Calculated properties

rev-vdW-DF2//r²SCAN+rVV10 predicts that the reaction SiH2Cl* → SiH2* + Cl* (further dissociation; following SiH2Cl2 → SiH2Cl* + Cl*; the grafted Si is bonded to three Cu of the surface) on bare Cu(111) (0.88 nm² cell) (remark: not checked against measurements) has an energy change of the reaction of 0.17 eV.
r²SCAN+rVV10 gives the reaction SnCl2(g) → SnCl2* (addition to dangling bonds; the Sn atom bridges the two sites) at two bonded surface atoms (bare Si and bare Si) on otherwise H-covered Si(110) (1.25 nm² cell) (remark: not checked against measurements) a reaction energy ΔE, separated reactants → product of -1.28 eV.